Compound & Space group & Case & Functional & Result \\
\hline
magnesium aluminium oxide spinel & Fd-3m & Pt atom occupying a Mg lattice site & DD-RSH-CAM & distance between Pt and its nearest neighbor O in the 0 charge state 2.06 Å; Pt dopant offset from the lattice site at q = 0 0.14 Å; distance between Pt and its nearest neighbor O in the -1 charge state 1.99 Å; Pt dopant offset from the lattice site at q = -1 0.51 Å; distance between Pt and its nearest neighbor O in the -2 charge state 1.90 Å; Pt dopant offset from the lattice site at q = -2 0.82 Å \\
Pb2ZrTiO6 & R3m & interstitial Pt & DFT-r2SCAN & distance between Pt and its nearest neighbor O in the +5 charge state 1.96 Å; distance between Pt and its nearest neighbor O in the +4 charge state 2.02 Å; distance between Pt and its nearest neighbor O in the +3 charge state 2.04 Å; distance between Pt and its nearest neighbor O in the +2 charge state 2.04 Å \\
bixbyite scandium sesquioxide & - & Pt atom occupying a Sc lattice site, 24d site, 6-fold O coordination, mean distance 2.12 Å & DFT-r2SCAN & distance between Pt and its nearest neighbor O in the -1 charge state 2.00 Å; Pt dopant offset from the lattice site at q = -1 0.23 Å; distance between Pt and its nearest neighbor O in the -3 charge state 2.00 Å; Pt dopant offset from the lattice site at q = -3 1.20 Å \\